First-principles data

| formula | symmetry | case | functional | remark | heat of formation [eV atom⁻¹] |
|---|---|---|---|---|---|
| BaLi2Se2 | I4/mmm | - | PET-OMat-S (machine-learned potential) | - | -1.55 |
| SiSn | Imm2 | - | PBE | - | 0.16 |
| scheelite-type YVO4 | - | - | PBE | doubtful: it includes the strain energy of another functional's geometry | -2.96 |
| Ag5CuGe2 | Pmm2 | - | PBEsol | - | 0.07 |
| Nb3SnS8 | P-4m2 | - | PET-OMat-S (machine-learned potential) | - | -0.52 |
| RbK5Mn2O7 | Pc | - | PBE+U | - | -1.75 |
| GeSc2Se2Te2 | C2 | C2 order | PBE | doubtful: it includes the strain energy of another functional's geometry | -0.97 |
| NaLi2F3 | P2_1/m | - | PBEsol | - | -2.84 |